Computed values

Q: What does r2SCAN+rVV10 give for amorphous Ti0.68Nb0.18Al0.14O2.02 (remark: a learned potential made the glass; this method failed its lab check; its conductivities tend to be low)?
A: The κ at 300 K in the Allen-Feldman model is 1.13 W m⁻¹ K⁻¹ and the thermal diffusivity at 300 K is 0.442 mm²/s.